First-principles data

Calculations on the reaction C4H12NSi* + H2O → C4H13NOSi + H* at a full inhibitor layer of bis(dimethylamino)dimethylsilane (bound by SiMe2(NMe2)2 + H* → SiC4H12N* + C2H7N; 2.3 per nm²) on hydroxylated monoclinic ZrO2(-111), with 4.5 bridging OH per nm² (1.33 nm² cell) with HSE06-D3(BJ)//r2SCAN+rVV10 (remark: r2SCAN+rVV10 missed its lab check on layers' densities and losses) yield a ΔE_rxn (separated reactants → adsorbed products) of -0.09 eV, a ΔE, separated reactants → separated products of 1.37 eV, a ΔE_rxn (separated reactants → separated products, surface annealed) of 1.21 eV and a product desorption energy of 1.46 eV.